5-atom Ru cluster on CH3-terminated Si(111), with one CH3 per top-layer Si atom, lowest-energy structure found, unreacted with the surface by rev-vdW-DF2 (remark: the same calculation in r2SCAN+rVV10 missed its lab check) → ΔE per atom relative to bulk metal 3.34 eV, per-atom atomization energy of the supported cluster, to free atoms and the bare surface 3.82 eV